formula  symmetry  system  functional  remark  result
dissociation step *SiF(CH3)3 → *SiF(CH3)2 + *CH3 on the (0001) facet of Ru  -  -  harmonic transition-state theory on RPBE//rev-vdW-DF2  the reactant is unbound in this method, so this means little  log10(k1/s⁻¹), forward step, T = 200 °C -6.0; log10(k1/s⁻¹), forward step, T = 300 °C -3.2; log10(k1/s⁻¹), forward step, T = 400 °C -1.2
TiAl3  I4/mmm  F trapped at a vacancy of Ti, F next to 3 Al, including the vacancy's formation, F taken from HF with release of H2, removed Ti referred to the pure element  r2SCAN+rVV10 on rescaled r2SCAN geometries  not checked against measurements  solution energy without ZPE correction 2.47 eV; solution energy with zero-point vibrational energy (ZPVE) evaluated at the r2SCAN level 2.40 eV